| Compound | Space group | System | Method | Remark | Result |
|---|---|---|---|---|---|
| ZnGaInO4 | P2/m | Ga self-interstitial (Ga_i), row-type Ga/Zn order, net charge +1, at the In position surrounded by 6 O between 2.15 and 2.21 Å away | r2SCAN | such values missed their lab check; metastable, as the same atoms form a lower defect | initial-state O 1s binding-energy shift from the perfect crystal (mean over 2 atoms 2.3 Å from the defect's centre) 0.55 eV; initial-state O 1s binding-energy shift from the perfect crystal (one atom 2.4 Å from the defect's centre) 0.55 eV; initial-state O 1s binding-energy shift from the perfect crystal (mean over 2 atoms 2.5 Å from the defect's centre) 0.33 eV; initial-state O 1s binding-energy shift from the perfect crystal (one atom 2.6 Å from the defect's centre) 0.34 eV; initial-state O 1s binding-energy shift from the perfect crystal (one atom 3.1 Å from the defect's centre) 1.09 eV; initial-state O 1s binding-energy shift from the perfect crystal (one atom 3.3 Å from the defect's centre) 1.00 eV |
| amorphous SiO2 with 4.1 OH/nm² | - | band of the O-H stretch of hydrogen-bonded OH bonded to Si (the highest in wavenumber of 3 such; one mode per cell) at the reacting site before the step O-H* + O-Hf(C5H5)(NMe2)2* → (O)2Hf(C5H5)(NMe2)* + HNMe2 (earlier: HfCp(NMe2)3 binds at O-H and loses NMe2 as HNMe2), lateral cell size 1.5 nm² | r²SCAN+rVV10 | not checked against measurements; one small patch, and a learned potential made the glass | infrared intensity (per cell, field normal to the surface) 37 km/mol |
| beta-Si3N4 | - | interstitial Au atom (Au_i), charge 0, spin 1/2, about C3h symmetry, nucleus: Si with 4 N at 1.73 to 1.77 Å, 2.7 Å from the atom with the most spin, mean of 3 alike | r²SCAN on HSE06 geometries | - | net spin on the atom (in its Voronoi cell) 0.012 electrons |
| COOH* → COH* + O* on Ru(10-11) | - | - | r²SCAN+rVV10//rev-vdW-DF2 | the same calculation in rev-vdW-DF2 missed its lab check | activation barrier from the adsorbed reactant 0.75 eV |
| c-Si | - | Sb–N defect pair (Sb_Si–N_i), spin-polarized, total moment 0 μB at charge state +2 and 1 μB at charge state +1 | DD-r²SCAN | - | mass-weighted displacement ΔQ between the charge states (+2/+1) 1.76 amu^½ Å; largest displacement of an atom between the charge states (+2/+1) 0.30 Å |
| gas-phase dissociative electron attachment e⁻ + Nb(NtBu)(OH) → Nb(OH)⁻ + NtBu | - | - | r²SCAN-D4//ωB97X-D3(BJ) | not checked against measurements; a ground state's spin is unsure | thermochemical threshold energy at 0 K 4.66 eV |
| O out-diffusion at the Ir(111) surface | - | 6 O adatoms per cell (10.3 nm⁻²), the most weakly bound one resurfacing from its preferred site at most 2.15 Å deep to its preferred surface site while the rest remain adsorbed | RPBE on rescaled rev-vdW-DF2 geometries | not checked against measurements; the saddle leads to a state with a displaced host atom | overall barrier (without zero-point energy) 0.19 eV |
| Nb(110) with 0.8 F per nm² on its terrace | - | etch step *Nb + *F → NbF(g) (the Nb is an adatom, and takes F from the terrace), 1.23 nm² cell | rev-vdW-DF2//r²SCAN+rVV10 | not checked against measurements; the open-shell product is less sure | desorption energy of the gaseous product (from its lowest adsorbed form found) 5.33 eV |
| gaseous NS | - | name: nitrogen monosulfide | B2GP-PLYP-D3(BJ)//ωB97X-D3(BJ) | not checked against measurements | vertical ionization energy 8.81 eV; adiabatic ionization energy 8.79 eV; vertical electron affinity 1.02 eV |
| β-ZrF4(100) | - | reaction ZrI2* + F* + SiI4(g) → ZrI3* + SiFI3(g) at a top Zr atom (originally bonded to 6 F), 1.54 nm² cell | rev-vdW-DF2//r²SCAN+rVV10 | not checked against measurements | reaction energy of the ligand's uptake 0.85 eV |
| interstitial fluorine just below the molybdenum (110) surface | - | F adlayer at 5.3 at./nm² (3 at./cell), most weakly held atom buried at its energetically preferred site 2.15–4.3 Å down, rest of the layer still on the surface | rev-vdW-DF2 | this method missed its lab check on pure metals | energy relative to F on the surface 5.14 eV |
| clean TiN(100) surface | - | bis(ethylcyclopentadienyl)ruthenium adsorbed on a full inhibitor layer of thiophene (bound by thiophene → C4H3S* + ½ H2; 3.9 per nm²), less one molecule per cell,, lateral cell area: 1.78 nm² | r²SCAN+rVV10 | not checked against measurements | molecular adsorption energy (negative if bound) -1.20 eV |
| single hydrogen atom at an oxygen vacancy site in amorphous In-Ga-Zn oxide, cation ratio In:Ga:Zn = 1:2:1 | - | 0 charge state, H–Ga bond length 1.61 Å, shortest H···O distance 2.55 Å | r2SCAN | a learned potential made the glass | Bader charge of H -0.44 e |
| AlBrCl3 adsorbed on Al-terminated Al3Ti(110) | - | - | RPBE//rev-vdW-DF2 | the same calculation in rev-vdW-DF2 missed its lab check; some starts fell apart, so it may be short-lived | formation energy (against Al(s), HBr(g), HCl(g) and H2(g)) -4.73 eV |
| amorphous MoO3 with 4.1 OH/nm² (model of the native oxide on Mo) | - | reaction O-H* + Hf(OiPr)4 → O-Hf(OiPr)3* + iPrOH (Hf(OiPr)4 = tetraisopropoxohafnium), lateral cell area: 1.46 nm² | HSE06-D3(BJ)//r²SCAN+rVV10 | not checked against measurements; one patch of a glass that a learned potential made | reaction energy (from the separated reactants to the adsorbed products) -1.79 eV; reaction energy (from the separated reactants to the separated products) -0.85 eV; desorption energy of the gaseous product 0.94 eV |
| gaseous RuCl2(NH2) | - | name: amidodichlororuthenium | ωB97M-V//ωB97X-D3(BJ) | spin-contaminated | change in the anion's energy on relaxing from the neutral's geometry -0.74 eV |
| fourth transition state in the aqueous cleavage of the Si-Ge bond of SiH2F-GeH3 (a cluster model of SiGe) by F⁻ | - | 3 further explicit waters, etchant at 1 mol/L, associative path; at this point: H transfer | ωB97M-V/SMD//B3LYP-D4 | - | intrinsic atomic orbital charge on the central Si 1.44 e; intrinsic atomic orbital charge on the leaving Ge -0.14 e |